Q: What does HSE give for a vacancy of N in wurtzite GaN [P63mc] (charge 0, spin 1/2, about Cs symmetry, nucleus: Ga with 3 N at 1.95 to 1.96 Å, with the most spin)?
A: The quadrupole coupling eQVzz/h of ⁶⁹Ga is 27.5 MHz, the field-gradient asymmetry η is 0.55, the net spin on the atom (in its Voronoi cell) is 0.158 electrons, the net s spin on the atom (in its PAW sphere) is 0.039 electrons, the net p spin on the atom (in its PAW sphere) is 0.049 electrons and the net d spin on the atom (in its PAW sphere) is 0.007 electrons.

Q: What does PBEsol on HSE06 geometries give for a Mg atom occupying a Ga lattice site adjacent to the H interstitial in monoclinic gallium sesquioxide (charge +1, spin 1/2, on the Ga site with 6 O at a mean 2.00 Å, about C1 symmetry, nucleus: Ga with 6 O at 1.93 to 2.11 Å, 2.11 Å from the atom with the most spin)?
A: The quadrupole coupling eQVzz/h of ⁶⁹Ga is 15.4 MHz and the net spin on the atom (in its Voronoi cell) is -0.005 electrons.

Q: What does HSE give for an Ir atom occupying a Ga lattice site in indium gallium zinc oxide [P2/m] (Ga and Zn ordered in rows, charge +1, spin 1/2, about Cs symmetry, nucleus: Ga with 5 O at 1.89 to 2.23 Å, 3.16 Å from the atom with the most spin)?
A: The quadrupole coupling eQVzz/h of ⁶⁹Ga is 9.32 MHz, the field-gradient asymmetry η is 0.69, the net spin on the atom (in its Voronoi cell) is -0.001 electrons and the net s spin on the atom (in its PAW sphere) is -0.001 electrons.